DFT results

Crystal	Space group	System	Theory	Remark	Volume [Å3/atom]
Si<sub>2</sub>CGe	Pmn2<sub>1</sub>	+2.4% uniaxial deformation along [010]	HSE	-	14.8
ordered Si<sub>0.5</sub>Sn<sub>0.5</sub>	P-6m2	-	r²SCAN	-	27.1
PbB<sub>2</sub>HfSe<sub>6</sub>	R-3	-	r2SCAN+rVV10	-	24.8
ordered BiSBr<sub>0.5</sub>I<sub>0.5</sub>	Pmm2	-	LDA	doubtful: it relaxed to a cell whose proportions differ from the given one's by over 8%	31.0